Simulation summary

Within SevenNet-l3i5 (machine-learned potential), the neutral Sr vacancy in BaSr2O [Fd-3m, no. 227] (32-atom simulation cell, with respect to the elemental phases) is found to have a formation energy of -1.86 eV. The (001) face of Pt3AgCu8 [C2/m, no. 12] (slab thickness = 6.4 Å) was studied in vdW-DF2 (remark: doubtful), where its density of states N(E) averaged over approximately EF ± 0.2 eV equals 0.363 states/eV per atom.